{"compound": "free-standing (100) slab of tetragonal (P42/nmc) Hf₀.₅Zr₀.₅O₂ with 8 cation layers", "system": "Miller indices referred to a 3.6 × 3.6 × 5.2 Å cell, alternating Hf and Zr planes, 1 O replaced by NH per 37 Å² cell on each surface", "method": "r2SCAN+rVV10", "remark": "not checked against measurements; it may have no barrier to the lower form; only metastable", "surface energy (mean of both faces, relative to the crystal and free NH3 and H2O at 0 K) [J/m2]": 2.3, "energy relative to the bulk monoclinic (P21/c) phase and free NH3 and H2O at 0 K [meV per cation]": 753.2, "energy above the lowest structure found for this film [meV per cation]": 45}
{"compound": "TiN (332)", "space_group": "#225", "system": "bulk-terminated steps on Ti-terminated (111) terraces, most stable edge termination in PBEsol at chemical potentials midway between the elemental limits, lowest-coordinated atom Ti (CN = 3), N excess of 0.67 per step period versus bulk plus terraces", "method": "DFT-PBEsol", "remark": "not checked against measurements", "surface energy (chemical potentials midway between the pure elements' limits) [J/m2]": 3.6}